* tetragonal B<sub>4</sub>MnNb<sub>2</sub>SiV<sub>5</sub> in I4cm: DFT (r2SCAN) mass density 6.52 g/cm^3, signed distance to the hull of all other phases (positive above) 61 meV per atom, cohesive energy per atom 6.00 eV per atom, D(E<sub>F</sub>) 0.28 per eV per atom
* tetragonal O<sub>6</sub>Ru<sub>2</sub>S in P4<sub>2</sub>/mbc: r²SCAN+rVV10 mass density 5.28 g/cm^3, signed distance to the hull of all other phases (positive above) 197 meV per atom, cohesive energy per atom 4.76 eV per atom
* FeScGeSe5 in P-1: r²SCAN+rVV10 mass density 4.52 g/cm^3, signed distance to the hull of all other phases (positive above) 50 meV per atom, cohesive energy per atom 4.14 eV per atom
* monoclinic Cu<sub>4</sub>HfO<sub>4</sub> in P2<sub>1</sub>: DFT (r2SCAN) mass density 7.62 g/cm^3, signed distance to the hull of all other phases (positive above) 90 meV per atom, cohesive energy per atom 5.22 eV per atom
* Pt (platinum): DFT (r2SCAN) mass density 21.18 g/cm^3, signed distance to the hull of all other phases (positive above) 2 meV per atom, cohesive energy per atom 5.68 eV per atom; vs lab value: density = 21.4 g/cm³ (fcc, 293 K), cohesive energy = 564 kJ/mol (fcc)
* tetragonal AsBaMn in P4/nmm: DFT (r2SCAN) mass density 4.92 g/cm^3, signed distance to the hull of all other phases (positive above) 118 meV per atom, cohesive energy per atom 3.58 eV per atom, D(E<sub>F</sub>) 0.30 per eV per atom
* monoclinic Au<sub>2</sub>Ir<sub>2</sub>Te<sub>5</sub> in P2<sub>1</sub>/m: r²SCAN+rVV10 mass density 10.99 g/cm^3, signed distance to the hull of all other phases (positive above) 57 meV per atom, cohesive energy per atom 4.12 eV per atom, D(E<sub>F</sub>) 0.40 per eV per atom
* orthorhombic CO<sub>4</sub>Ta in Immm: r²SCAN+rVV10 mass density 5.72 g/cm^3, signed distance to the hull of all other phases (positive above) 158 meV per atom, cohesive energy per atom 6.76 eV per atom
* hexagonal Si<sub>3</sub>Sn in P6<sub>3</sub>/mmc: DFT (r2SCAN) mass density 3.59 g/cm^3, signed distance to the hull of all other phases (positive above) 152 meV per atom, cohesive energy per atom 4.16 eV per atom, D(E<sub>F</sub>) 0.08 per eV per atom
* trigonal Mo<sub>3</sub>Sn<sub>2</sub>Ti in P3m1: DFT (r2SCAN) mass density 7.51 g/cm^3, signed distance to the hull of all other phases (positive above) 60 meV per atom, cohesive energy per atom 4.75 eV per atom, D(E<sub>F</sub>) 0.43 per eV per atom
* orthorhombic P<sub>2</sub>RhW<sub>3</sub> in Pmmn: r²SCAN+rVV10 mass density 13.60 g/cm^3, signed distance to the hull of all other phases (positive above) 49 meV per atom, cohesive energy per atom 6.73 eV per atom, D(E<sub>F</sub>) 0.40 per eV per atom
* modified pyrochlore F<sub>6</sub>Fe<sub>2</sub>Rb: r²SCAN+U mass density 3.90 g/cm^3, signed distance to the hull of all other phases (positive above) -10 meV per atom
* monoclinic AgGeSiTe<sub>4</sub> in P2<sub>1</sub>/c: r²SCAN+rVV10 mass density 5.60 g/cm^3, signed distance to the hull of all other phases (positive above) 77 meV per atom, cohesive energy per atom 3.15 eV per atom, D(E<sub>F</sub>) 0.44 per eV per atom
* rhombohedral Hf<sub>2</sub>Te<sub>5</sub> in R-3m: r²SCAN+rVV10 mass density 7.40 g/cm^3, signed distance to the hull of all other phases (positive above) 213 meV per atom, cohesive energy per atom 4.33 eV per atom, D(E<sub>F</sub>) 0.45 per eV per atom
* KNa2ScAl2V8Si14O46 in P1: r²SCAN+U+rVV10 mass density 2.25 g/cm^3, signed distance to the hull of all other phases (positive above) 78 meV per atom
* Mo3TcC2 in Pc: DFT (r2SCAN) mass density 9.29 g/cm^3, signed distance to the hull of all other phases (positive above) 43 meV per atom, cohesive energy per atom 6.47 eV per atom, D(E<sub>F</sub>) 0.64 per eV per atom
* monoclinic In<sub>2</sub>PtRh<sub>3</sub>Sb<sub>2</sub> in Pm: r²SCAN+rVV10 mass density 10.83 g/cm^3, signed distance to the hull of all other phases (positive above) 71 meV per atom, cohesive energy per atom 4.79 eV per atom, D(E<sub>F</sub>) 0.44 per eV per atom
* triclinic Au<sub>2</sub>OSe<sub>4</sub>Zr in P1: r²SCAN+rVV10 mass density 7.10 g/cm^3, signed distance to the hull of all other phases (positive above) 58 meV per atom, cohesive energy per atom 4.42 eV per atom
* cubic Pd<sub>4</sub>Sb<sub>4</sub>TiY<sub>3</sub> in P-43m: DFT (r2SCAN) mass density 7.45 g/cm^3, signed distance to the hull of all other phases (positive above) 45 meV per atom, cohesive energy per atom 4.68 eV per atom, D(E<sub>F</sub>) 0.33 per eV per atom
* CuMgCdInSe4 in I-4: r²SCAN+rVV10 mass density 5.10 g/cm^3, cohesive energy per atom 3.39 eV per atom
* orthorhombic CoMoPt<sub>2</sub> in Pmma: DFT (r2SCAN) mass density 15.80 g/cm^3, signed distance to the hull of all other phases (positive above) 73 meV per atom, cohesive energy per atom 5.65 eV per atom, D(E<sub>F</sub>) 0.71 per eV per atom
* monoclinic CeCrMnO<sub>6</sub>Sr in P2<sub>1</sub>: r²SCAN+U mass density 6.15 g/cm^3, signed distance to the hull of all other phases (positive above) 52 meV per atom
* orthorhombic NiO<sub>4</sub>Sr<sub>3</sub> in Pmmm: DFT (r2SCAN) mass density 5.38 g/cm^3, signed distance to the hull of all other phases (positive above) 1 meV per atom, cohesive energy per atom 5.22 eV per atom
* tetragonal C<sub>2</sub>NScTi<sub>2</sub> in I4/mmm: DFT (r2SCAN) mass density 4.68 g/cm^3, signed distance to the hull of all other phases (positive above) 71 meV per atom, cohesive energy per atom 6.88 eV per atom, D(E<sub>F</sub>) 0.10 per eV per atom
* rhombohedral Cd<sub>3</sub>(BO<sub>3</sub>)<sub>2</sub> (cadmium orthoborate) in R-3c: DFT (r2SCAN) mass density 6.06 g/cm^3, signed distance to the hull of all other phases (positive above) 55 meV per atom, cohesive energy per atom 4.83 eV per atom
* triclinic O<sub>4</sub>Se<sub>2</sub>SrV<sub>2</sub> in P1: DFT (r2SCAN) mass density 4.65 g/cm^3, signed distance to the hull of all other phases (positive above) 84 meV per atom, cohesive energy per atom 5.29 eV per atom
* tetragonal AlFe<sub>2</sub>Ga in I4/mmm: DFT (r2SCAN) mass density 6.73 g/cm^3, cohesive energy per atom 4.05 eV per atom, D(E<sub>F</sub>) 0.381 per eV per atom
* orthorhombic In<sub>2</sub>Mg<sub>8</sub>Ni in Immm: DFT (r2SCAN) mass density 3.47 g/cm^3, signed distance to the hull of all other phases (positive above) 24 meV per atom, cohesive energy per atom 2.19 eV per atom, D(E<sub>F</sub>) 0.37 per eV per atom
* triclinic Au<sub>5</sub>BO<sub>4</sub> in P1: DFT (r2SCAN) mass density 11.54 g/cm^3, signed distance to the hull of all other phases (positive above) 180 meV per atom, cohesive energy per atom 3.98 eV per atom, D(E<sub>F</sub>) 0.29 per eV per atom
* Ba2SnO3 in P-3m1: DFT (r2SCAN) mass density 5.76 g/cm^3, cohesive energy per atom 5.02 eV per atom
* Sn2BiF in P1: r²SCAN+rVV10 mass density 6.85 g/cm^3, signed distance to the hull of all other phases (positive above) 18 meV per atom, cohesive energy per atom 3.49 eV per atom, D(E<sub>F</sub>) 0.03 per eV per atom
* orthorhombic LiN<sub>2</sub>OYZr in Imm2: r²SCAN+rVV10 mass density 5.09 g/cm^3, signed distance to the hull of all other phases (positive above) 90 meV per atom, cohesive energy per atom 6.26 eV per atom